DFT results

HISS predicts that the (100) surface of orthorhombic SrAu2SiSe4 (#23) (slab thickness = 13.1 Å) has an electron affinity of 3.41 eV.

r2SCAN predicts that the (001) surface of monoclinic SrAg2Te2 (#15) (slab thickness = 10.1 Å) has an electron affinity of 3.02 eV.

r2SCAN gives the (010) surface of monoclinic ordered Mg0.5Cd0.5S (#8) (slab thickness = 4.1 Å) an electron affinity of 3.38 eV.

r2SCAN+SOC predicts that the (001) surface of tetragonal YAgS2 (#113) (slab thickness = 12.2 Å) has an electron affinity of 3.37 eV.

HSE06 gives the (001) surface of SiSn (Fmmm) (11.0 Å film, hydrogen-capped) an electron affinity of 3.89 eV.

HISS predicts that the (001) surface of cubic MnTiF6 (#225) (slab thickness = 15.8 Å) has an electron affinity of 4.40 eV.

HSEsol gives the (001) surface of LuAlO3 perovskite (slab thickness = 7.6 Å) an electron affinity of 2.36 eV.

HSE06 gives the (11-20) surface of rhombohedral In3Al2N2P3 (#160) (slab thickness = 5.7 Å) an electron affinity of 4.25 eV.

r2SCAN gives the (100) surface of orthorhombic RbAuS2 (#63) (slab thickness = 5.7 Å) an electron affinity of 2.89 eV.

N12-SX gives the (101) surface of tetragonal Ga2Te5 (#87) (slab thickness = 10.3 Å) an electron affinity of 3.88 eV.

LDA predicts that the (100) surface of NaO2Cl (C2/c) (8.7 Å film) has an electron affinity of 2.56 eV.

r2SCAN+D3(BJ)-ATM+SOC gives the (110) surface of BiAsSe (Pnma) (5.2 Å film) an electron affinity of 3.60 eV.

LDA gives the (001) surface of KGaH2 (Cmcm) (4.5 Å film) an electron affinity of 1.53 eV.

PBEsol gives the (001) surface of AlSiP3 (Pnma) (9.1 Å film) an electron affinity of 4.92 eV.

HISS predicts that a (010) surface slab of Cd2HgTe3 (approximately 14 Å thick, {110} in cubic notation) has an electron affinity of 3.83 eV.

TASK predicts that the (11-20) surface of rhombohedral Li4CaSb2 (#166) (slab thickness = 9.3 Å) has an electron affinity of 1.88 eV.

LDA predicts that the (001) surface of monoclinic KNaZnO2 (#15) (slab thickness = 4.4 Å) has an electron affinity of 2.27 eV.

HSE06 gives a neutral vacant Sn site (VSn) (next to 3 S and 3 Se) in a sheet of Sn2PtS4Se2 (cell size N_atoms = 27) (remark: doubtful) an electron affinity of 5.21 eV.

HSE06 gives the (11-20) surface of rhombohedral Cs4BeP2 (#166) (slab thickness = 6.0 Å) an electron affinity of 0.91 eV.

optB88-vdW gives the (010) surface of InGa3N3As (Cm) (5.2 Å film) an electron affinity of 4.95 eV.

PBEsol predicts that the (001) surface of monoclinic GeO2 (#12) (slab thickness = 19.6 Å) has an electron affinity of 5.91 eV.

r2SCAN+D4 gives the (100) surface of anti-Ruddlesden-Popper Na4OI2 (slab thickness = 9.3 Å) an electron affinity of 1.84 eV.

PBEsol predicts that the (010) surface of orthorhombic Mg2GeO4 (#55) (slab thickness = 9.0 Å) has an electron affinity of 3.30 eV.

HISS gives the (010) surface of monoclinic SrAuSbSe3 (#11) (slab thickness = 8.0 Å) an electron affinity of 3.91 eV.